At the r2SCAN level, a Cu_Ti center in anatase (TiO2) (remark: this charge state isn't settled) shows a distance from the Cu atom to its nearest neighbour, O (charge +3) of 1.84 Å, a displacement of the Cu atom from the lattice site (charge +3) of 0.20 Å, a distance from the Cu atom to its nearest neighbour, O (charge +2) of 1.80 Å and a displacement of the Cu atom from the lattice site (charge +2) of 0.42 Å. At the r²SCAN+rVV10 level, an isolated slab with 6 metal-atom layers built from bulk ferroelectric Pca21 ZrO2 in the (001) orientation (polarization axis c, 1×2 in-plane supercell with 2 H⁺ bound to the negatively poled face and 2 OH⁻ to the positively poled face, 1 Si replacing Zr per 53 Å² in the latter's outermost cation layer) (remark: this method missed its lab check) shows a segregation energy from the film's middle (negative if favorable) of -1.124 eV per Si. According to r2SCAN, wurtzite AlN with Lu on 33.3% of the cation sites ((0001) film at +2% biaxial strain, one quasi-random Al32Lu16N48 cell, single domain) (remark: the same calculation in r2SCAN+rVV10 missed its lab check) has a piezoelectric constant d33,f of a clamped film (along its normal) of 13.21 pm/V. According to harmonic transition-state theory on rev-vdW-DF2, the reaction Mo(Cp)* → Mo(cyclo[CCHCHCHCH])* + H* on Mo/N-terminated β-Mo2N(001) (remark: this method missed its lab check on barriers) has a log10 of the forward rate constant in s⁻¹ (200 °C) of 7.1, a log10 of the forward rate constant in s⁻¹ (300 °C) of 8.0, a log10 of the forward rate constant in s⁻¹ (400 °C) of 8.7 and a log10 of the backward rate constant in s⁻¹ (300 °C, per site at unit coverages) of 7.0. At the rev-vdW-DF2 level, Mo(CO)4(a) → Mo(CO)3(a) + CO(a) on the molybdenum (321) surface (remark: this method missed its lab check) shows an activation barrier from the adsorbed reactant of 0.51 eV. At the transition-state theory on rev-vdW-DF2//r²SCAN+rVV10 level, the reaction HfCp(NMe2)3 → Hf(C5H5)(NMe2)2* + NMe2* (with further changes of bonds; HfCp(NMe2)3 = (cyclopentadienyl)tris(dimethylamido)hafnium) on Cu2O(100) with 5.6×10¹⁴ cm⁻² bridging OH (copper native oxide model) (in-plane cell area 1.43 nm², pressure of the gas 10 Pa) (remark: this method missed its lab check on sticking probabilities; a lower path may exist; other bonds change too; the product can fall back, so it assumes a further step that takes 1 s; with estimated vibrations) shows a log10 of the net rate per site in s⁻¹, ignoring competing reactions (150 °C) of -2.2, a log10 of the net rate per site in s⁻¹, ignoring competing reactions (250 °C) of -2.6, a log10 of the net rate per site in s⁻¹, ignoring competing reactions (350 °C) of -3.6 and a log10 of the net rate per site in s⁻¹, ignoring competing reactions (450 °C) of -5.4. According to optB88-vdW//rev-vdW-DF2, the surface reaction cyclo[CH2CH2CH2CH2CH](ads) → cyclo[CH2CH2CH2CHCH](ads) + H(ads) on Co(0001) (remark: the same calculation in rev-vdW-DF2 missed its lab check) has an activation barrier from the adsorbed reactant of 0.17 eV. According to r2SCAN, a Ga atom (bonded to 4 O; 2.29 Å from the defect) at an O vacancy (charge +2; the missing O was bonded to 1 In, 2 Ga and 1 Zn; nearest metals Zn at 2.0 Å, In at 2.1 Å, Ga at 2.2 Å, Ga at 2.3 Å and In at 3.7 Å) in amorphous In-Ga-Zn-O (In:Ga:Zn = 3:1:2) (remark: such values missed their lab check; a learned potential made the glass; includes a lasting rearrangement of the glass) has a quadrupole coupling C_Q of ⁷¹Ga of 29.8 MHz and a field-gradient asymmetry η of 0.12. At the DD-PBE0 on HSE06 geometries level, an Al_In center in bixbyite In2O3 (space group Ia-3) (charge +1, spin 1/2, on the In site with 6 O at a mean 2.19 Å, about C2 symmetry, nucleus: Al with 6 O at 1.93 to 2.00 Å, part of the defect, 1.93 Å from the atom with the most spin) (remark: the isotropic part lacks core polarization) shows an isotropic ²⁷Al hyperfine coupling a of -30.2 MHz and an axial ²⁷Al hyperfine coupling b (A∥ = a + 2b) of -0.55 MHz. According to a collision-limit estimate on PBE0-D3(BJ), the gas-phase reaction RhCp(chd) → RhCp + chd (chd: 1,3-cyclohexadiene) (remark: not checked against measurements) has a log10 of an upper bound on the high-pressure rate constant in s⁻¹ (200 °C) of -16.0, a log10 of an upper bound on the high-pressure rate constant in s⁻¹ (300 °C) of -9.7 and a log10 of an upper bound on the high-pressure rate constant in s⁻¹ (400 °C) of -5.3. According to ωB97M(2)//PBE0-D3(BJ), the gas-phase reaction BH2(NHMe) → BH3 + HN=CH2 (remark: not checked against measurements) has a reaction enthalpy at 298 K of 268.8 kJ/mol. According to transition-state theory with Eckart tunneling on CCSD(T)//ωB97X-D3(BJ), the reaction of ZnCl2 with SiHCl3 to form Zn(SiCl3)Cl and HCl in the gas phase (remark: not checked against measurements; its basis overbinds saddles with such heavy atoms, so the barrier is probably too low) has a log10 of the rate constant in cm³ molecule⁻¹ s⁻¹ (100 °C, high-pressure limit) of -39.6, a log10 of the rate constant in cm³ molecule⁻¹ s⁻¹ (200 °C, high-pressure limit) of -33.9, a log10 of the rate constant in cm³ molecule⁻¹ s⁻¹ (300 °C, high-pressure limit) of -30.2 and a log10 of the rate constant in cm³ molecule⁻¹ s⁻¹ (400 °C, high-pressure limit) of -27.6.